At the r2SCAN on r2SCAN+rVV10 geometries level, reacted NF3 (split into NO (with O from the slab, with no bond to the surface) and 3 × F (on Ti)) on clean (101)-oriented anatase-type TiO₂ surface (adsorbed at a surface density of 0.86 × 10¹⁴ per cm²) (remark: other products may be lower) shows an adsorbate-induced vacuum level shift relative to the adsorbate-free surface of -0.56 eV.